Rb2SnGeSbBi [Cm] was studied in DFT (PBEsol), where its average distance d_avg from Sn to the 3 nearest atoms equals 2.935 Å and its average distance d_avg from Ge to the 3 nearest atoms equals 2.794 Å.
Within DFT (r2SCAN), BaSn2O3 [C2/c] is found to have an average distance d_avg from Sn to the 3 nearest atoms of 2.082 Å.
Within r2SCAN+rVV10, Sn₃GeO₄ [P1] is found to have an average distance d_avg from Sn to the 3 nearest atoms of 2.124 Å.
Within DFT (r2SCAN), HgSn₂O₂Cl₂ [C2/m] is found to have an average distance d_avg from Sn to the 3 nearest atoms of 2.296 Å.